First-principles data

Within r2SCAN, Pd4CuSn (C2/m) is found to have a formation energy from the elements of -0.32 eV per atom.
Within r2SCAN, Zr2Ti4C3Sb3 (C2/c) is found to have a formation energy from the elements of -0.80 eV per atom.
Y2AuAl (P4/mmm) was studied in r2SCAN, where its formation energy from the elements equals -0.67 eV per atom.
Ba2AgGaSe5 (Cmc21) was studied in r²SCAN+rVV10, where its formation energy from the elements equals -1.26 eV per atom.
Within r2SCAN, YZn2Ga2 (I4/mmm) is found to have a formation energy from the elements of -0.52 eV per atom.
PbClF (Pnma) was studied in r2SCAN, where its formation energy from the elements equals -2.02 eV per atom. In experiments on PbClF (tetragonal, P4/nmm), the formation enthalpy is -534 kJ/mol.
K2(NH3)H2 (Cm) was studied in r²SCAN+rVV10, where its formation energy from the elements equals -0.31 eV per atom.
Within r²SCAN+rVV10, Cs3AuS2 (R-3c) is found to have a formation energy from the elements of -1.13 eV per atom.
Within r²SCAN+rVV10, K2SnCl4F2 (C2/m) is found to have a formation energy from the elements of -2.19 eV per atom.
SrVGe3 (P63/mmc) was studied in r2SCAN, where its formation energy from the elements equals -0.41 eV per atom.
Au2Ga (P21/m) was studied in r2SCAN, where its formation energy from the elements equals -0.15 eV per atom.
TlNiInCl6 (P312) was studied in r²SCAN+U+rVV10, where its formation energy from the elements equals -1.20 eV per atom.
Within r2SCAN, NiRh2Ir2 (Immm) is found to have a formation energy from the elements of 0.01 eV per atom.
Within r2SCAN, SmRuGe (Pnma) is found to have a formation energy from the elements of -0.73 eV per atom.
Within r2SCAN, Y3Cu4Ag2 (C2/m) is found to have a formation energy from the elements of -0.22 eV per atom.
Within r²SCAN+rVV10, Ag5Cl8 (C2/m) is found to have a formation energy from the elements of -0.60 eV per atom.
Within r²SCAN+rVV10, CsTlVS3 (P-1) is found to have a formation energy from the elements of -1.11 eV per atom.
Y4RuAl (C2/c) was studied in r2SCAN, where its formation energy from the elements equals -0.31 eV per atom.
Sr3MgPd8 (R3m) was studied in r2SCAN, where its formation energy from the elements equals -0.58 eV per atom.
SrPt2Sb2 (P21/m) was studied in r2SCAN, where its formation energy from the elements equals -0.86 eV per atom.
Sc4IrCl4 (C2/c) was studied in r2SCAN, where its formation energy from the elements equals -1.77 eV per atom.
Within r2SCAN, Mg13Al16 (I-43m) is found to have a formation energy from the elements of 0.03 eV per atom.
Within r²SCAN+U, NaVH3BP2O10 (C2/c) is found to have a formation energy from the elements of -2.24 eV per atom.
Within r2SCAN, KNaSO4 (P-3m1) is found to have a formation energy from the elements of -1.98 eV per atom.